DFT results

formula  symmetry  case  theory  remark  result
InAl₃P₂As₂  P1  neutral Al vacancy (site 1 of 3), 32-atom cell, from the pure elements  PBEsol  doubtful  E_form 3.26 eV
HfNi₂Cu  I4/mmm  -  HSE06  -  electronic DOS in a window of about ±0.2 eV centered on the Fermi energy 0.295 states/eV per atom; ⟨v_F⟩ 6.292 10⁵ m/s
MgZr₉In₂  P4/mmm  neutral interstitial N atom, 24-atom cell, from the pure elements  HSE06  doubtful: it includes the strain energy of another functional's geometry  E_form -3.61 eV
Sr₂Pt₄Si₃  C2  neutral antisite Sr on the Pt sublattice (4-fold site), 36-atom cell  SCAN+rVV10  doubtful: the cells may differ in a second way, such as a distortion that only some of them made, so their differences needn't come from the stated change  electronic DOS in a window of about ±0.4 eV centered on the Fermi energy 0.428 states/eV per atom
Pd₃Se₂(100) surface  Cmcm  3.6 Å film  r²SCAN  -  electronic DOS in a window of about ±0.2 eV centered on the Fermi energy 0.397 states/eV per atom
RhPt3Al4  R3  neutral Rh-on-Pt antisite, 32-atom cell  r2SCAN+SOC  -  electronic DOS in a window of about ±0.4 eV centered on the Fermi energy 0.414 states/eV per atom
Sc₄FeGa  -  film with its surfaces parallel to the (010) planes, about 12 Å thick (on the ordered crystal's own axes), with Ti for the outermost Sc  HSE06  -  electron work function 3.68 eV
BaPtAuBiSb(010) surface  P2₁/m  4.8 Å film  r2SCAN+D3(BJ)+SOC  doubtful: it includes the strain energy of another functional's geometry  surface energy σ 0.72 J m-2
Fe₂PtNi(100) surface  I4/mmm  7.3 Å film  r²SCAN  -  magnetization M 1.85 μ_B/atom
Hf₅NbRh₄(110) surface  P4/mmm  9.3 Å film  PBEsol  -  electron work function 4.10 eV
LiSc₂NbO₆  R3  neutral Sc vacancy (site 2 of 2), 40-atom cell, from the pure elements  WC  doubtful: it includes the strain energy of another functional's geometry  E_form 13.77 eV
ScPdCuSn  F-43m  (110) surface, 6.8 Å film  BLYP  -  electron work function 3.49 eV
Sr₃PbGe₂Se₈  C2  -  PBEsol  -  V/N 28.0 Å³/atom
Pt₃AuB₄  C222  -  MVS  -  optical reflectivity at a wavelength of 589 nm 36.93 %; real refractive index (589 nm) 2.880; Im(ñ) at 589 nm 1.792; real refractive index (193 nm) 1.728; Im(ñ) at 193 nm 1.673
HfRhPtAl  I-4m2  -  HSE06  -  electronic DOS in a window of about ±0.4 eV centered on the Fermi energy 0.154 states/eV per atom
Mg₂Y₃Au₂AgIn(110) surface  Amm2  3.8 Å film  HSE06  -  electron work function 3.19 eV
CdSnO₂(100) surface  P2₁/m  11.9 Å film  r²SCAN  -  E_vac − E_VBM 4.52 eV
Mg₂V₃O₈  C2/m  -  r²SCAN  -  theoretical band gap 0.52 eV
Au₂Zn₂Al  Cmc2₁  -  PBEsol  -  V/N 15.8 Å³/atom
Y₂Cu₂Ga  Immm  -  r²SCAN  -  electronic DOS in a window of about ±0.2 eV centered on the Fermi energy 0.757 states/eV per atom
Cu₆SnO₈  Fm-3m  neutral Sn self-interstitial, 30-atom cell  PBEsol+DMFT  -  long-time d-shell moment in the paramagnet (maximum over sites) 0.810 μB; instantaneous d-shell moment (maximum over sites) 0.954 μB
PdNiCu₄  -  film with its surfaces parallel to the (110) planes, about 9 Å thick  HSE06  -  theoretical band gap 0.00 eV
Ga₅N₂P₂Sb  R3m  -  BEEF-vdW  doubtful: it includes the strain energy of another functional's geometry  formation enthalpy -0.03 eV atom⁻¹
Sn₃S₅Se  P31m  2D form, 2 layers  HSE06+D3  -  theoretical minimum vertical band gap 2.380 eV; hole effective mass (harmonic mean over directions) 0.448 mₑ
Au₄AgIn₃Bi₂  P3m1  Sn incorporated on the Bi sublattice (11-fold site), 1 in 6  PET-OMat-S (machine-learned potential)  -  ΔE_sub -0.27 eV
TiV₅W₂  I4/mmm  Ta incorporated on the Ti sublattice, 1 in 4  r²SCAN  -  cell parameter a 6.125 Å; unit cell dimension c 6.114 Å; mean dopant-site bond length (CN = 8) 2.656 Å; change in average atomic volume 0.323 %
Ti₂RuSi₂(100) surface  P4/mbm  12.3 Å film  N12  -  electronic DOS in a window of about ±0.2 eV centered on the Fermi energy 0.724 states/eV per atom
CaCuO₂  Cmcm  Se incorporated on the O sublattice (3-fold site), 1 in 16  r²SCAN  -  electronic DOS in a window of about ±0.4 eV centered on the Fermi energy 0.205 states/eV per atom
Pd₃Ni₇  P-6m2  -  BEEF-vdW  -  electronic DOS in a window of about ±0.4 eV centered on the Fermi energy 1.608 states/eV per atom; spin polarisation near the Fermi level -61.73 %; highest spin magnetic moment among all atomic sites 0.736 μB
Ca₃Hf₂TaN₆  C2/m  -  HSE06  -  theoretical band gap 0.00 eV
AgSbTe2  Fd-3m  Cl substituting for Te, 6.25% Cl  LDA  -  theoretical energy of the lowest unoccupied state relative to the highest occupied state 0.000 eV
La₄P₃F  Cmmm  Se incorporated on the P sublattice (site 2 of 2), 1 in 12  r²SCAN  doubtful: the cells may differ in a second way, such as a distortion that only some of them made, so their differences needn't come from the stated change  electronic DOS in a window of about ±0.4 eV centered on the Fermi energy 0.434 states/eV per atom